crystal, system, functional, remark, Xe 3d5/2 core-level shift with respect to Xe bound to 2 F atoms in gaseous XeF2 [eV]
"fluorinated monoclinic HfO2(-111), with 18.3 F per nm²", "Xe atom (bonded to 2 F) of intact adsorbed XeF2, coverage 0.76 per nm²", PBEsol ΔSCF on r2SCAN+rVV10 geometries, "not checked against measurements; the surface is metastable, as it has a lower form; a bond of the surface opens; less sure, as electrons probably drifted into a level that the hole pulls down", -0.06